First-principles data

* Ti3Fe (space group Cmcm), neutral Fe self-interstitial (Fe_i), supercell size: 24 atoms, chemical potential limit: Fe-rich: PET-OMat-S (machine-learned potential) formation enthalpy 1.27 eV
* In5GaSb6 (space group P2), neutral Ga-on-In antisite (site 3 of 3), 24-atom cell, from the pure elements: vdW-DF formation enthalpy 0.02 eV
* Sr2Zn4Ga3Ge (space group C222), neutral Ga vacancy (V_Ga) (4-fold site), supercell size: 30 atoms, reference: pure elements: mBEEF (remark: doubtful: it includes the strain energy of another functional's geometry) formation enthalpy 0.71 eV
* CrTi2ZrN4 (space group P4/mmm), neutral antisite Ti on the Zr sublattice (Ti_Zr), supercell size: 32 atoms, reference: pure elements: AM05 (remark: doubtful: it includes the strain energy of another functional's geometry) formation enthalpy -0.15 eV
* Pb2SSe (space group P4/nmm), neutral Se-on-Pb antisite (next to 5 S and 1 Se), 32-atom cell, from the pure elements: DFT-PBEsol formation enthalpy 2.66 eV
* Pb3Ga3Ge2SbO14 (space group P321), neutral antisite Sb on the Ga sublattice (Sb_Ga), supercell size: 46 atoms, reference: pure elements: rSCAN (remark: doubtful: it includes the strain energy of another functional's geometry) formation enthalpy 2.84 eV
* LaNiO6At (space group P312), neutral At self-interstitial (At_i), supercell size: 27 atoms, reference: pure elements: DFT-r2SCAN (remark: doubtful) formation enthalpy 4.59 eV
* Cd3ZnSe3Te (space group Pmm2), neutral Zn vacancy (V_Zn), supercell size: 32 atoms, reference: pure elements: DFT-HSE06 (remark: doubtful: it includes the strain energy of another functional's geometry) formation enthalpy 3.69 eV